DFT results

The reaction O(surface) + Cl2(g) → 2 Cl(surface) + 1/2 O2(g) on initially clean a-InGaZnO$_4$ after O → 2 Cl exchange at 7.7 O sites per nm² (1.16 nm² cell) was studied in RPBE//r2SCAN+rVV10 (remark: not checked against measurements; a rebuilt layer, which a real surface needn't reach; one patch of a glass that a learned potential made), where its mean energy change of the reaction on going from zero to this coverage equals -0.83 eV. Within r2SCAN+rVV10, the band of the bend of OH bonded to Si (one mode per cell) at the reacting site after the step O-H* + InMe3 → O-InMe2* + CH4 on α-cristobalite SiO$_2$(101) slab bearing 4.9 single silanols (≡Si-OH) per square nanometer of surface (1.6 nm² cell) (remark: such values missed their lab check in r2SCAN+rVV10; the product may have lower forms) is found to have a band position (harmonic approximation) of 1059 cm⁻¹ and a harmonic frequency ω of the deuterated analog (D for H) of 797 cm⁻¹.